DFT results

GeIrSe4 (C2/m)
functional: r2SCAN+rVV10
density of states at the Fermi level with spin-orbit coupling: 0.74 per eV per atom